Simulation summary

- YHfNi [Cmcm]: r²SCAN ρ 8.22 g/cm^3, signed distance to the hull of all other phases (positive above) 105 meV atom⁻¹, E_coh per atom 5.27 eV/atom, density of states at the Fermi level 0.66 per eV per atom